Simulation summary

DFT-PBE gives a (110) slab of B2 cesium iodide (15.9 Å slab) (remark: doubtful: it includes the strain energy of another functional's geometry) a γ$_{surf}$ of 0.09 J/m^2.
DFT-PBE predicts that a (001) slab of CdAl$_{5}$ (P2/m, No. 10) (7.2 Å slab) has a γ$_{surf}$ of 0.78 J/m^2.
DFT-PBEsol predicts that a (001) slab of rutile-type cobalt difluoride (4.8 Å slab) has a γ$_{surf}$ of 0.82 J/m^2.
PET-MAD-S 1.6 (machine-learned potential) gives a (100) slab of tetragonal hafnium dioxide (21.6 Å slab) a γ$_{surf}$ of 1.32 J/m^2.
optB88-vdW gives a (11$\bar{2}$0) slab of TaNbFe$_{4}$Al$_{2}$ (R$\bar{3}$m, No. 166) (6.3 Å slab) (remark: doubtful: it includes the strain energy of another functional's geometry) a γ$_{surf}$ of 2.94 J/m^2.
PET-OMat-S (machine-learned potential) predicts that a (100) slab of Nb$_{2}$CN (Imm2, No. 44) (6.0 Å slab) has a γ$_{surf}$ of 2.63 J/m^2.
DFT-PBEsol gives a (001) slab of C49 zirconium disilicide (3.7 Å slab) a γ$_{surf}$ of 1.81 J/m^2.
DFT-PBEsol predicts that a (11$\bar{2}$0) slab of GaAl$_{4}$P$_{5}$ (R3m, No. 160) (3.9 Å slab) has a γ$_{surf}$ of 0.78 J/m^2.
DFT (LDA) gives a (0001) slab of β-silicon nitride (7.3 Å slab) (remark: doubtful: it includes the strain energy of another functional's geometry) a γ$_{surf}$ of 3.08 J/m^2. In experiments on Si3N4 (phase not stated), the mean surface energy is 1.8 J/m² (clean powder).
MACE-MPA-0 (machine-learned potential) gives a (11$\bar{2}$0) slab of NiPt (R$\bar{3}$m, No. 166) (9.5 Å slab) a γ$_{surf}$ of 2.06 J/m^2.
DFT-r2SCAN gives a (10$\bar{1}$0) slab of Au$_{2}$CuSn$_{3}$ (P$\bar{3}$m1, No. 164) (3.7 Å slab) (remark: doubtful: it includes the strain energy of another functional's geometry) a γ$_{surf}$ of 0.59 J/m^2.
DFT-r2SCAN gives a (110) slab of aluminum nitride (F$\bar{4}$3m, No. 216) (10.8 Å slab) a γ$_{surf}$ of 2.55 J/m^2.
DFT-PBE gives the (010) surface of La2ScInO6 (P21/c) (8.6 Å film) a γ$_{surf}$ of 1.05 J/m^2.
DFT (LDA) gives the (11-20) surface of In2AlP2As (P3m1) (6.2 Å film) (remark: doubtful: it includes the strain energy of another functional's geometry) a γ$_{surf}$ of 0.80 J/m^2.
PET-OMat-S (machine-learned potential) gives a (100) slab of HfNi$_{2}$Si$_{2}$ (I4/mmm, No. 139) (3.7 Å slab) a γ$_{surf}$ of 1.98 J/m^2.
MACE-MPA-0 (machine-learned potential) gives a (001) slab of HZO (P2$_{1}$, No. 4) (10.6 Å slab) a γ$_{surf}$ of 2.05 J/m^2.
PET-OMAD-S (machine-learned potential) gives a (010) slab of Ta$_{3}$Nb (Cmmm, No. 65) (7.1 Å slab) a γ$_{surf}$ of 2.40 J/m^2.
DFT-PBEsol gives a (110) slab of BaMg$_{2}$Tl (Fm$\bar{3}$m, No. 225) (5.4 Å slab) a γ$_{surf}$ of 0.44 J/m^2.
DFT-PBEsol gives a (110) slab of RuIrCo$_{3}$ (I4mm, No. 107) (3.7 Å slab) a γ$_{surf}$ of 3.02 J/m^2.
PET-OMAD-S (machine-learned potential) gives the (100) surface of SnSiO4 (I-4) (10.5 Å film) a γ$_{surf}$ of 0.63 J/m^2.
DFT-PBEsol gives a (0001) slab of PaPt$_{3}$ (P6$_{3}$/mmc, No. 194) (10.1 Å slab) a γ$_{surf}$ of 1.54 J/m^2.
DFT-PBEsol predicts that a (010) slab of TiGeSi (Fdd2, No. 43) (8.6 Å slab) has a γ$_{surf}$ of 1.97 J/m^2.
DFT-PBEsol predicts that a (001) slab of WTiIr$_{2}$O$_{8}$ (Immm, No. 71) (9.8 Å slab) has a γ$_{surf}$ of 0.97 J/m^2.
SevenNet-0 (machine-learned potential) gives the (001) surface of TiSe (Pnma) (9.3 Å film) a γ$_{surf}$ of 0.65 J/m^2.